Simulation summary

At the HSE06 hybrid DFT level, scandium-doped wurtzite GaN, 41.7% of cation sites, column-ordered along the c direction (no external stress, supercell composition Ga28Sc20N48) (remark: not checked against measurements) shows a basal-plane static dielectric constant at fixed strain of 10.53 and an ε∥(0) for E ∥ c at fixed strain of 13.03.
According to r2SCAN meta-GGA, fcc Cu Σ11 (113)[1-10] symmetric tilt grain boundary containing N solute (most stable interstitial site, solute coverage of 1 atom per 0.85 nm²) (remark: this method missed its lab check) has an E_seg vs. interstitial solute in bulk Cu (E_seg < 0: segregation favored) of -0.61 eV.
At the harmonic transition-state theory on RPBE//rev-vdW-DF2 level, the reaction Rh(Cp)* + H* → Rh* + CpH* on Si-terminated MnP-type RhSi(011) (axes b < a < c) (remark: the path may rise further; only an estimate, as no saddle converged) shows a 200 °C forward rate constant per site at unit coverages, log10(k/s⁻¹) of -13.9, a 300 °C forward rate constant per site at unit coverages, log10(k/s⁻¹) of -9.3, a 400 °C forward rate constant per site at unit coverages, log10(k/s⁻¹) of -6.1 and a log10 of the reverse rate constant in s⁻¹ at 300 °C, per site at unit coverages of 3.7.
According to r2SCAN meta-GGA, a Zn atom (bonded to 4 O at 1.86 to 2.08 Å) in a-InGaZnO4 (cooling rate 3 K/ps) (defect-free, melt-quenched sample 3) (remark: such values missed their lab check; a learned potential made the glass; the sign means little, as η is near 1) has a ⁶⁷Zn C_Q of 31.6 MHz and a quadrupolar asymmetry of 0.93.
According to DFT-LDA, w-Al0.67Sc0.33N:Ga with Ga at 16.7% of cation sites ((0001)-oriented film at -2% biaxial strain, single Al24Sc16Ga8N48 special quasirandom structure, monodomain) (remark: not checked against measurements) has a C11 of 319 GPa, a C12 of 168 GPa, a C13 of 143 GPa, a C33 of 258 GPa and a C44 of 79 GPa.
According to HSE06-D3(BJ)//r2SCAN+rVV10, the reaction N-H* + HfCl4 → N-HfCl3* + HCl (first ligand exchange) on GaN(10-10) with NH2 on every surface Ga and H on every surface N, one per atom (periodic surface cell, 0.99 nm²) (remark: not checked against measurements) has an adsorption energy before reaction (negative if bound) of -2.66 eV, a reaction energy ΔE, separated reactants → separated products of -0.53 eV, an energy of the separated products relative to the separated reactants, at the best site found of -0.93 eV, an energy change from separated reactants to products still adsorbed on the surface of -2.27 eV and an E_des of the gaseous product of 1.74 eV.
According to HSE06 hybrid DFT, a regular Si-Si bond with added 2 F near the interface of SiO2 on Si(001) (0.2 Å into the amorphous SiO2 from interface 2) (remark: one site in one model; shallow levels aren't counted) has a charge state stable for all Fermi levels in the Si band gap of 0.00 e.
According to r2SCAN meta-GGA, niobium on the zirconium site adjacent to a hydrogen interstitial defect in monoclinic ZrO2 in P21/c (charge -1, C1 symmetry, local vibrational mode: the 3rd highest of 3) has an ω_harm of 957 cm⁻¹ and an ω_harm (¹⁶O → ¹⁸O at a nearby O) of 953 cm⁻¹.